Compound  Case  Method  Remark  Lowest harmonic normal-mode frequency within the band [cm⁻¹]  Harmonic wave number of the uppermost mode in the band [cm⁻¹]
aminated monoclinic HfO₂(001) with 3.8 bridging NH₂ and 3.8 bridging OH per nm²  band of the antisymmetric Hf-O stretch of OH bonded to two Hf (4 modes per cell), 1.1 nm² supercell  r²SCAN+rVV10  such values missed their lab check in r2SCAN+rVV10; less sure, as it couples to atoms that were held  523  540